Simulation summary

We ran r2SCAN+rVV10 on GdYI5Br [P1] and found that its formation energy is -1.69 eV/atom.
When cubic CaLu2O4 [Fd-3m] is calculated with r2SCANh, the formation energy is -3.65 eV/atom.